Calculated properties

GGA-PBEsol run on amorphous SiO2 surface with 4.1 OH groups per nm², band of the bend of OH bonded to Si (one mode per cell) at the reacting site after the step O-H* + O-Si(nPr)Cl2* → (O)2Si(nPr)Cl* + HCl (earlier: Si(nPr)Cl3 binds at O-H and loses Cl as HCl), cell covering 1.5 square nanometres (remark: not checked against measurements; one small patch, and a learned potential made the glass; the product may have lower forms; rough, from few k-points) finished: per-cell infrared absorption intensity summed over x and y in the surface plane = 320 km/mol